At the HSE06 level, MgGeN2 [I-42d] shows a magnetic moment of 0.00 μB per atom.

According to HSE06+D3, monoclinic PdSeO₃ [P2₁/m, No. 11] has a formation energy of -0.61 eV per atom.

At the LDA level, cubic Mo₃Tc [Fm3̄m, No. 225] shows a depth of absorption at 30.4 nm by TDDFT of 5.0 nm, a depth of absorption at 58.4 nm by TDDFT of 5.5 nm, a reflectance at 30.4 nm by TDDFT of 5.49 % and a reflectance at 58.4 nm by TDDFT of 40.7 %.

According to PET-OMat, quasi-harmonic to first order, on a structure that the potential relaxed and DFT didn't, cubic La₃MgO [Pm3̄m, No. 221] has a thermal expansion along c at 300 K by a learned potential of 12.2 10⁻⁶/K.

At the HSE06 level, cubic SrS [Pm3̄m, No. 221] shows a magnetic moment of 0.00 μB per atom.

At the r²SCAN+rVV10 level, orthorhombic In₂BN [Pma2, No. 28] shows a spin polarisation of the current, negative for the minority spin of 0.0 %, a root-mean-square Fermi velocity of 11.07 10⁵ m/s, a lowest plasma frequency of any direction of 0.82 eV, a resistivity times mean free path of 15.5 10⁻¹⁶ Ω m², a resistivity times mean free path, along the best axis of 9.8 10⁻¹⁶ Ω m² and a resistivity times mean free path, along the worst axis of 429.0 10⁻¹⁶ Ω m².

At the r²SCAN+rVV10 level, titanite-type CaGe₂O₅ [C2/c, No. 15] shows a density of 4.88 g/cm³, an energy above competing phases of 8 meV/atom and a cohesive energy of 5.42 eV/atom. Experiment gives CaGe2O5 (phase not stated) a density of 4.86 g/cm³.

At the r²SCAN level, BaMnGe [P4/nmm] shows a theoretical band gap of 0.00 eV.